With B3LYP-D4/C-PCM, we obtain for the second transition state in the aqueous cleavage of the Ti-N bond of Ti(NH2)3-NHTi(NH2)3 (a cluster model of a nitrogen-rich nitride of Ti) by HO2⁻ (keeping its O-O bond) (3 further explicit waters, etchant at 1 mol/L, a path on which the metal first binds the new group; at this point: H transfer) a Ti–N_LG distance (LG: leaving group) of 2.166 angstrom and an imaginary frequency (absolute value) of 798 cm-1.
Calculations on the transition state of the gas-phase protolysis Ti(N(CH3)2)3Cp + CH3OH → Ti(N(CH3)2)2(CH3O)Cp + HN(CH3)2 (reaction path with 2S+1 = 1) with ωB97X-D3(BJ) yield a r(Ti–N) for the bond being broken of 2.17 angstrom, a Ti-N Mayer bond order (breaking bond) of 0.60, a r(H–O) for the bond being broken of 1.13 angstrom, a H-O Mayer bond order (breaking bond) of 0.61, a length of the developing titanium–oxygen bond of 2.34 angstrom and a Mayer bond order between the bond-forming Ti and O atoms of 0.43.
With B3LYP-D4/C-PCM, we obtain for TS2, aqueous HCl attack cleaving Ti-N in the cluster TiF₃-NH₂ (oxidized surface of a nitride of Ti) (3 further explicit waters, etchant at 1 mol/L, its parts already together, a path on which the metal first binds the new group; at this point: Ti-N breaks) a Ti–N_LG distance (LG: leaving group) of 3.031 angstrom and an imaginary frequency (absolute value) of 127 cm-1.
Calculations on the first intermediate in the aqueous cleavage of the Ti-N bond of Ti(OH)3-NHTi(OH)3 (a cluster model of the oxidised surface of a nitride of Ti) by H2PO4⁻ (3 further explicit waters, etchant at 1 mol/L, a path on which the metal first binds the new group; at this point: with the bond whole and a new group other than water on the metal) with B3LYP-D4/C-PCM yield a Ti–N_LG distance (LG: leaving group) of 2.094 angstrom.
Calculations on the second transition state in the aqueous cleavage of the Ti-N bond of Ti(OOH)(OH)2-NHTi(OH)3 (a cluster model of titanium nitride in peroxide) by H2O2 (keeping its O-O bond) (3 further explicit waters, etchant at 1 mol/L, a path on which the metal first binds the new group; at this point: H transfer) with B3LYP-D4/C-PCM yield a Ti–N_LG distance (LG: leaving group) of 2.061 angstrom and an imaginary frequency (absolute value) of 600 cm-1.